Calculated properties

| formula | symmetry | theory | remark | result |
|---|---|---|---|---|
| AlN(10-10)/SnO₂(100), coincidence cell 2 | - | r2SCAN+rVV10 | - | separation work 1.93 J/m2; shortest film–substrate distance 1.72 Å; interfacial dipole -0.677 eV |
| Ar(110)/SiC(110) (F-43m) | - | r2SCAN+rVV10 with HSE06 band edges | - | barrier height for holes going from Ar to SiC -4.53 eV; barrier height for electrons going from SiC to Ar 3.66 eV |
| V₅Ni₄P₄ | I4/m | r²SCAN | - | shear modulus 116 GPa; tensile modulus 297 GPa |
| BaH₂(100)/AlAs(110) | - | r2SCAN+rVV10 with HSE06 band edges | - | barrier height for holes going from BaH₂ to AlAs -1.30 eV; barrier height for electrons going from AlAs to BaH₂ 0.606 eV |
| MgPSe3 on BiTeCl | - | HSE06 with r2SCAN's spin-orbit shift | - | calculated Eg(BiTeCl) 1.54 eV; calculated Eg(MgPSe₃) 3.04 eV |
| B₆As(10-11)/SiC(110) (F-43m) | - | r2SCAN+rVV10 | - | separation work 4.25 J/m2; shortest film–substrate distance 1.69 Å; interfacial dipole 0.508 eV |
| W3ReC4 | P-6m2 | r²SCAN | - | net spin moment 0.00 μB/atom |
| TiN(100)/Sr₃Ti₂O₇(001) | - | r2SCAN+rVV10 | this method failed a lab check: work of separation | separation work 0.845 J/m2 |